Computed values

Q: What does r²SCAN give for a Ge-for-Bi substitution (Ge_Bi) (site 1 of 2) in Bi4V2O11 (P-1, #2) (1 in 8)?
A: The net spin moment of the cell is 1 μB and the largest spin moment on one atom is 0.670 μB.

Task: estimate the r²SCAN result for a (101)-oriented surface of V2MoRu3 (P4/mmm, #123) (11.1 Å film).
Answer: work function 4.00 eV

Task: estimate the HSE06 result for HfAgCuIn (F-43m, #216) (remark: doubtful: it includes the strain energy of another functional's geometry).
Answer: energy of formation -0.10 eV/atom

Task: estimate the r²SCAN result for a (110)-oriented surface of Ru3GeSi2 (P4/mmm, #123) (6.2 Å film).
Answer: mean distance to the nearest neighbour 2.479 Å, distance between the film's outermost nuclei 4.759 Å and shortest distance between two atoms 2.444 Å